Calculated properties

Calculations on an O-vacancy center near the dielectric/semiconductor interface of HfO2/SiO2/s-Si0.75Ge0.25(001) (strained to Si) (0.1 Å into the amorphous SiO2 from interface 1, the upper (001) face of Si0.75Ge0.25 against SiO2) with r2SCAN meta-GGA (remark: one site in one model; one charge is only metastable; the same calculation in HSE06 missed its lab check) yield a defect transition level (0/-1) above EV of Si0.75Ge0.25 of 2.49 eV, a defect transition level (0/-2) above EV of Si0.75Ge0.25 of 1.74 eV and a defect transition level (-1/-2) above EV of Si0.75Ge0.25 of 1.00 eV.